Calculated properties

[Boltzmann equation in r²SCAN] ZnBe4Se5 (I-4m2), temperature: 300, grain: 20: Tr(κ_L)/3 at 300 K from DFT (r2SCAN) and the Boltzmann transport equation = 28.06 W/m-K, lattice contribution to the thermal conductivity along the least conducting axis at 300 K, calculated by solving the BTE with the r²SCAN functional = 15.23 W/m-K, anisotropy factor κ_lat(max)/κ_lat(min) at T = 300 K from the BTE with the r2SCAN meta-GGA = 2.26, r2SCAN BTE mode-averaged phonon linewidth normalized by frequency at 300 K = 0.41 %, off-diagonal share of the lattice thermal conductivity at 300 K from r2SCAN Boltzmann transport = 0.37 %, r²SCAN κ_l,avg at T = 300 K and grain size d = 20 nm = 5.9 W/m-K
[r2SCAN] LuBi3O6 (10-10) (P31c) (remark: perhaps lowered by a distortion): γ_surf = 0.5 J m⁻²
[r2SCAN] Ir3Si2 (R-3c): G = 93 GPa, tensile modulus = 246 GPa
[r2SCAN] Sc2BeSi3 (P6/mmm), spin-orbit: if heavy: 300 K resistivity of 8-nm-wide square nanowires from r2SCAN, corrected for spin-orbit interaction where applicable = 47.5 micro-ohm cm
[r²SCAN with independent particles and HSE06's gap, at long wavelengths] witherite (BaCO3) (Pnma), gap: HSE06, wavelength: 589, thickness: 500: n(0) (IPA) = 1.64, IPA birefringence Δn(0) in the static limit = 0.138 [experiment: refractive index = 1.62 (aragonite type, average over the principal directions), size of the birefringence = 0.148 (witherite, at 589 nm, gamma minus alpha)]
[r²SCAN+DMFT at 600 K with no U on the anions, paramagnetic, at long wavelengths] La2NiO4 (P42/ncm): zero-frequency electronic refractive index n(0) within DMFT = 2.19
[r2SCAN] TaO(PO4) (P4/n): heat of formation = -2.8 eV/atom
[r²SCAN, Reuss's bound at 300 K] Sc3Ni2Os4 (C2/m): Reuss bulk modulus K_R at 300 K (r2SCAN) = 205.9 GPa
[Slack's formula on r²SCAN's elastic constants] AlSbO4 (Cmmm): phonon thermal conductivity at T = 300 K (Slack model) = 41.0 W/m-K
[r²SCAN+rVV10] Li2Ca4SbAsO2 (201) (P4/mmm): γ_surf = 1.1 J m⁻²
[r²SCAN+U, with HSE06's ε∞] Ca4CrTiV2O12 (P-1): ω_max(Γ) with LO–TO splitting = 816 cm^-1, maximum principal refractive index n_max = 2.40
[r²SCAN+rVV10] InAl4BiSb4 (11-20) (R3m): ionization energy = 4.9 eV